| Formula | Space group | Case | Theory | Remark | Result |
|---|---|---|---|---|---|
| Br3NiRb | No. 194 | (10-10) facet, 18.8 Å thick layer | DFT-r2SCAN | not the ground state | maximum local spin moment 1.549 Bohr magnetons |
| AgCu2PS4 | No. 31 | - | GW (G₀W₀@r2SCAN) | - | calculated largest gap near EF 2.044 eV; calculated gap between the highest occupied and lowest unoccupied levels 2.044 eV |
| AlCo2Si2 | No. 164 | Pt_Al, substituted fraction x = 1/6 | DFT-HSE06 | - | DOS near EF (about ±0.4 eV) 0.295 states/eV per atom |
| C3N5Zr8 | No. 8 | V_C (q = 0) (site 3 of 3), 48-site supercell | DFT-HSE06 | - | DOS near EF (about ±0.4 eV) 0.224 states/eV per atom |